BPS4 [I222] was studied in r²SCAN+rVV10, where its mean on-site interatomic force constant (IFC) for B equals 246 N/m, its mean on-site interatomic force constant (IFC) for P equals 402 N/m and its mean on-site interatomic force constant (IFC) for S equals 194 N/m.

Within r²SCAN+U, Fe2O(SO4)2 [C2/m] is found to have a formation enthalpy of -1.61 eV/atom.

Within r²SCAN+rVV10, GaSiSe [R-3m] is found to have a gallium phonon band centre of 170 1/cm, a silicon phonon band centre of 341 1/cm and a selenium phonon band centre of 152 1/cm.

Electron transport in TcP3 [Pnma] was studied in r²SCAN + spin-orbit coupling (remark: The undoped crystal's own electrons and holes change the coefficient by 10 μV/K or more up to 10¹⁹ per cm³ at 600 K and up to 10²⁰ at 900 K, and the second set's often at heavier doping and lower temperature too. Those values hang on the gap, and on giving electrons and holes the same relaxation time. r2SCAN usually makes a gap too narrow. HSE06 gives these bands a gap of 0.90 eV), where its 900 K Seebeck coefficient when doped to 1e+18 carriers per cubic centimeter equals -62 μV K⁻¹, its 900 K Seebeck coefficient when doped to 1e+19 carriers per cubic centimeter equals -137 μV K⁻¹, its 900 K Seebeck coefficient when doped to 1e+20 carriers per cubic centimeter equals -356 μV K⁻¹ and its 900 K Seebeck coefficient when doped to 1e+21 carriers per cubic centimeter equals -212 μV K⁻¹.

Within r2SCAN, RhSnSbO6 [P42nm] (at 600 kelvin) is found to have a cutoff frequency for 50% of the phonon heat transport in 100 nm grains of 115 1/cm and a cutoff frequency for 90% of the phonon heat transport in 100 nm grains of 253 1/cm.

Free holes in Cu2ZnSnS4 [P-42c] was studied in r²SCAN + spin-orbit coupling (remark: The undoped crystal's own electrons and holes change the coefficient by 10 μV/K or more up to 10¹⁸ per cm³ at 600 K and up to 10¹⁹ at 900 K, and the second set's often at heavier doping and lower temperature too. Those values, of which some even have their sign reversed, hang on the gap, and on giving electrons and holes the same relaxation time. r2SCAN usually makes a gap too narrow. HSE06 gives these bands a gap of 1.28 eV), where its 600 K Seebeck coefficient when doped to 1e+18 carriers per cubic centimeter equals 282 μV K⁻¹, its 600 K Seebeck coefficient when doped to 1e+19 carriers per cubic centimeter equals 481 μV K⁻¹, its 600 K Seebeck coefficient when doped to 1e+20 carriers per cubic centimeter equals 296 μV K⁻¹ and its 600 K Seebeck coefficient when doped to 1e+21 carriers per cubic centimeter equals 125 μV K⁻¹.

Within HSE06 + spin-orbit coupling, free holes in NaBeAs [P63/mmc] is found to have a 900 K Seebeck coefficient when doped to 1e+18 carriers per cubic centimeter of 648 μV K⁻¹, a 900 K Seebeck coefficient when doped to 1e+19 carriers per cubic centimeter of 451 μV K⁻¹, a 900 K Seebeck coefficient when doped to 1e+20 carriers per cubic centimeter of 265 μV K⁻¹ and a 900 K Seebeck coefficient when doped to 1e+21 carriers per cubic centimeter of 126 μV K⁻¹.

Mg3Sn(CO3)4 [R32] was studied in r2SCAN, where its powder d_eff equals 1.73 pm/V, its d_max for E(2ω) ∥ E(ω) equals 2.50 pm/V and its Miller δ equals 0.189 pm/V.

Within r2SCAN, Zn2InCr3S8 [R-3m] is found to have a high-frequency edge of the phonon DOS of 386 1/cm, a frequency of the highest longitudinal optical (LO) mode at the Γ point of 382 1/cm, a mean phonon frequency of 234 1/cm, a Debye temp. (from avg. phonon frequency) of 450 K, a width of the widest forbidden frequency range between phonon bands of 0 1/cm and a zero-point energy correction of 43.6 meV/atom.

Zn2Sn2AsP3 [C2] was studied in HSE06 + spin-orbit coupling, where its thermopower S (undoped, best-conducting direction, 900 K) equals -320 μV K⁻¹, its Seebeck coefficient S of the undoped material at 900 K along the axis of second-highest conductivity equals -396 μV K⁻¹ and its S (undoped, third-best conducting axis, 900 K) equals -465 μV K⁻¹.

Within r²SCAN + spin-orbit coupling, BiGaS3 [Ama2] is found to have an electrical conductivity per relaxation time σ/τ of the undoped material at 900 K of 0.00039 ×10¹⁸ per Ω m s.

Within r²SCAN + spin-orbit coupling, electrons in AgBiO3 [R-3] (remark: The undoped crystal's own electrons and holes change the coefficient by 10 μV/K or more up to 10²⁰ per cm³ at 300 K, up to 10²⁰ at 600 K and up to 10²⁰ at 900 K, and the second set's often at heavier doping and lower temperature too. Those values hang on the overlap, and on giving electrons and holes the same relaxation time. r2SCAN can close a real gap. HSE06 gives these bands no gap) is found to have a 900 K Seebeck coefficient when doped to 1e+18 carriers per cubic centimeter of -52 μV K⁻¹, a 900 K Seebeck coefficient when doped to 1e+19 carriers per cubic centimeter of -52 μV K⁻¹, a 900 K Seebeck coefficient when doped to 1e+20 carriers per cubic centimeter of -53 μV K⁻¹ and a 900 K Seebeck coefficient when doped to 1e+21 carriers per cubic centimeter of -38 μV K⁻¹.